Simulation summary

| compound | system | theory | Re 5d weight in the excess-electron MO of the relaxed anion [%] | O 2p weight in the excess-electron MO of the relaxed anion [%] | Re 6s weight in the excess-electron MO of the relaxed anion [%] | proportion of the additional electron's orbital in the relaxed negative ion not described by the free atoms' occupied shells [%] | excess-electron orbital RMS radius (optimised anion) [angstrom] |
|---|---|---|---|---|---|---|---|
| gaseous ReO3(OMe) | name: methoxotrioxorhenium | ωB97M-V//ωB97X-D3(BJ) | 50 | 36 | 4 | 4 | 1.6 |